| Compound | Symmetry | System | Method | Result |
|---|---|---|---|---|
| cubic platinum silicide (PtSi) | F-43m | - | AM05 | near-Fermi-level density of states (DOS, window half-width ≈ 0.2 eV) 0.403 states/eV per atom; Fermi velocity averaged over the Fermi surface 9.571 10⁵ m/s; relative energy vs. the Pnma polymorph 406.5 meV per atom |
| orthorhombic NbTi₃Si₂Ge₂ | Pmmm | under 7.5 GPa | DFT-PBE | near-Fermi-level density of states (DOS, window half-width ≈ 0.2 eV) 0.581 states/eV per atom |
| cubic CuZn | Pm-3m | using the AuZn cell parameters | DFT-PBE | near-Fermi-level density of states (DOS, window half-width ≈ 0.2 eV) 0.290 states/eV per atom; Fermi velocity averaged over the Fermi surface 12.45 10⁵ m/s |
| trigonal WMoN₂ | P-3m1 | (0001) biaxial strain, ε = +3.6% | PBE+rVV10L | near-Fermi-level density of states (DOS, window half-width ≈ 0.2 eV) 0.467 states/eV per atom; Fermi velocity averaged over the Fermi surface 6.735 10⁵ m/s; elastic strain energy 49.80 meV per atom; avg. in-plane stress (+ = tension) 20.74 GPa |